First-principles data

PtTe2 [Pnma] / r²SCAN+rVV10 / imaginary part of the interband dielectric function at 0.5 eV 64 / imaginary part of the interband dielectric function at 0.75 eV 47 / imaginary part of the interband dielectric function at 1 eV 33 / imaginary part of the interband dielectric function at 1.25 eV 29 / imaginary part of the interband dielectric function at 1.5 eV 32 / imaginary part of the interband dielectric function at 2 eV 26
Ba3Pt2Au [Cmmm] / r²SCAN / unscreened Drude ħω_p 3.87 eV / smallest principal Drude plasma energy ħω_p 3.45 eV / lowest volume plasmon energy Ep 9.01 eV / solar absorptance at zero transmittance 56 % / visible transmittance T_vis at a film thickness of 10 nm 27 % / hyperbolic window width 0.00 eV